Calculated properties

Crystal  Symmetry  Method  Result
VRuPdAu  Pmmm  PET-OMat-S (machine-learned potential)  formation energy -0.03 eV per atom
FrRbTiCl$_{6}$  F$\bar{4}$3m  EV93  mean electronic relative permittivity 2.975; long-wavelength refractive index (mean over directions) 1.725; birefringence (extraordinary less ordinary index) 0.000